First-principles data

r2SCAN+rVV10 predicts that MoCo₂B₂ (space group I4/mmm) has a formation energy per atom of -0.25 eV per atom.